Simulation summary

PBEsol run on Sc5Sb4O (space group Immm) (remark: doubtful: it relaxed to a cell whose proportions differ from the given one's by over 8%) finished: ΔH_f = -1.16 eV atom⁻¹
LDA run on Au2ZnSnS4 (space group I-42m) finished: ΔH_f = -0.27 eV atom⁻¹
SevenNet-0 (machine-learned potential) run on Ti8Ir3Cu5 (space group P4mm) finished: ΔH_f = -0.38 eV atom⁻¹
PET-OMat-S (machine-learned potential) run on PdFe2Cr (space group Fm-3m) (remark: not the ground state) finished: ΔH_f = 0.23 eV atom⁻¹
r²SCAN run on V2WO8 (space group P1), P1 order with 30% unlike pairs finished: ΔH_f = -2.39 eV atom⁻¹
PBEsol run on SnSiGe2 (space group Pmc21) finished: ΔH_f = 0.06 eV atom⁻¹
RPA@r2SCAN run on Al3Se2 (space group R-3m) finished: ΔH_f = -0.38 eV atom⁻¹
r²SCAN run on CaBAsO5 (space group P3121) finished: ΔH_f = -2.39 eV atom⁻¹
PBEsol run on Mn3TaV2 (space group P4/mmm) finished: ΔH_f = -0.27 eV atom⁻¹
WC run on Ga6NiCa (space group P4/mmm) (remark: doubtful: it includes the strain energy of another functional's geometry) finished: ΔH_f = -0.38 eV atom⁻¹
vdW-DF3-opt2 run on Pt3Pd2Cu (space group P-3m1) finished: ΔH_f = -0.07 eV atom⁻¹
MACE-MPA-0 (machine-learned potential) run on Ta2HgO6 (space group P42/mnm) finished: ΔH_f = -2.43 eV atom⁻¹